We ran DFT-HSE06 on FeCo₆Ga₃ in P2₁/m (-1.5% [100] uniaxial strain) and found that its calculated E_g is 0.00 eV. When BaCuSeF in P4/nmm (cell parameters taken from SrCuSeF) is calculated with WC, the effective mass of electrons is 0.44 m0. When 1T-NbSe₂ is calculated with DFT (LDA), the elastic tensor component C13 is 22.15 GPa, the elastic tensor component C33 is 67.55 GPa, the elastic tensor component C44 is 25.59 GPa and the Voigt-Reuss-Hill Poisson ratio ν_VRH is 0.218. When CrAu3 in Pm-3m (+2% biaxial strain in the (001) plane) is calculated with DFT-PBEsol, the orbital part of the moment on the most strongly magnetic element is -0.035 Bohr magnetons and the avg. in-plane stress (+ = tension) is 1.814 GPa.